Computed values

Task: estimate the r2SCAN+rVV10 result for SrPdO₃ (space group P6₃cm, no. 185).
Answer: enthalpy of formation -1.69 eV/atom